| formula | system | method | remark | result |
|---|---|---|---|---|
| the reaction SiFCH3* → CH3* + SiF* on Mo/Si-terminated tetragonal MoSi2(110) | - | RPBE//rev-vdW-DF2 | - | barrier height from the adsorbed reactant to the transition state 0.85 eV |
| Co segregated at the Σ3 (112)[1-10] symmetric tilt grain boundary in fcc Rh | one solute per 0.71 nm² of GB, occupying the Rh site that is most compressed | r²SCAN | this method missed its lab check | energy of the segregated solute minus that of the solute on a substitutional site in bulk Rh 0.00 eV |